LDA run on YTi2Rh3 (P4/mmm, no. 123) (remark: doubtful: it includes the strain energy of another functional's geometry) finished: E_form = -0.76 eV/atom
r2SCAN run on MgCr5Te6Se2 (R3m, no. 160) finished: E_form = -0.60 eV/atom
r2SCAN run on Ca6O5F (C2/m) finished: E_form = -3.10 eV/atom
PBEsol run on VCoAs (Pnma, no. 62) finished: E_form = -0.49 eV/atom
BLYP run on In4GaAlSb6 (P3m1, no. 156) (remark: doubtful: it includes the strain energy of another functional's geometry) finished: E_form = -0.20 eV/atom
WC run on Ba3PdO4 (I4/mmm, no. 139) finished: E_form = -2.24 eV/atom
PBEsol run on BaPdGe (P213, no. 198) finished: E_form = -0.77 eV/atom
r2SCAN run on ZnBr2 (I-42d, no. 122) finished: E_form = -1.16 eV/atom; vs experiment: ZnBr2 (I41/acd): formation enthalpy = -77 kcal/mol (298 K)
SevenNet-l3i5 (machine-learned potential) run on FeCoPt2 (I4/mmm, no. 139) finished: E_form = -0.17 eV/atom
WC run on SnPbSi8Ge8C2 (P1, no. 1) (remark: doubtful: it includes the strain energy of another functional's geometry) finished: E_form = 0.24 eV/atom
PBEsol run on CuGaBr4 (I-4, no. 82) finished: E_form = -0.79 eV/atom
r2SCAN+rVV10 run on Zr5C2N3 (I4/mmm, no. 139) finished: E_form = -1.67 eV/atom